Simulation summary

Within DD-PBE0 on HSE06 geometries, C on O's site next to Si on Al's site in alpha-Al2O3 [R-3c] (charge +1, spin 1, about C1 symmetry, nucleus: O with 4 Al at 1.85 to 2.03 Å, 2.58 Å from the atom with the most spin) is found to have an a_iso(¹⁷O) of -18.6 MHz, a ¹⁷O dipolar hyperfine coupling T (A∥ = a_iso + 2T) of -5.71 MHz, a quadrupolar coupling constant χ of oxygen-17 of 2.58 MHz and a net spin within the atom's Voronoi cell of 0.068 electrons.